Compound & System & Theory & Remark & Minimum Ir–Br distance between central atom and ligand [Å] & Largest Ir–Br separation between centre and ligand [Å] & min ∠Br-Ir-Br [degrees] & ∠(Br–Ir–Br)_max [degrees] \\
\hline
gaseous IrBr3⁻ & doublet, anion of: iridium tribromide & ωB97X-D3(BJ) & a ground state's spin is unsure & 2.372 & 2.400 & 96 & 168 \\